Simulation summary

| Crystal | Space group | Functional | States at the Fermi level [per eV per atom] |
|---|---|---|---|
| orthorhombic AuLaGe₂ | Cmcm, orthorhombic | r2SCAN | 0.30 |
| Ba4S | Pm-3m | r²SCAN+rVV10 | 1.04 |